{"compound": "an α-In2Se3-type monolayer of In2S3", "system": "at -4% biaxial strain, in a form with sixfold metals and the middle anion moved towards a lower metal, on the polar form's lattice", "method": "DFT (LDA)", "remark": "not checked against measurements", "ΔE relative to the polar phase [meV per 5-atom cell]": -161.58}
{"compound": "two-dimensional α-type In₂Se₃ monolayer", "system": "at +2% biaxial strain, in a form with sixfold metals and the middle anion centred (AbCaB), on the polar form's lattice", "method": "DFT (LDA)", "remark": "not checked against measurements", "ΔE relative to the polar phase [meV per 5-atom cell]": 122.34}
{"compound": "α-In₂Se₃-type Ga₂Se₃ monolayer", "system": "in a form with sixfold metals and the middle anion centred (AbCaB), on the polar form's lattice", "method": "DFT (LDA)", "remark": "not checked against measurements; the gap closes away from the polar form, so it's sensitive to the k-mesh", "ΔE relative to the polar phase [meV per 5-atom cell]": 339.89}
{"compound": "an α-In2Se3-type monolayer of Ga2S3", "system": "at +1% biaxial strain, in a form that is polar, but stacked as AbBaC, on the polar form's lattice", "method": "DFT (LDA)", "remark": "not checked against measurements", "ΔE relative to the polar phase [meV per 5-atom cell]": 6.86}